When Zn3InAlS6 (space group No. 160) is calculated with r²SCAN+D3(BJ)-ATM, the formation energy is -0.95 eV per atom.
When Ba2AlAsO6 (space group Fm-3m) is calculated with SevenNet-0 (machine-learned potential), the formation energy is -2.31 eV per atom.
We ran revTPSS on Ni2Cu3Al3 (space group P-62m) and found that its formation energy is -0.34 eV per atom.
When Y2ZnSi (space group No. 38) is calculated with rev-vdW-DF2 (remark: doubtful: it includes the strain energy of another functional's geometry), the formation energy is -0.63 eV per atom.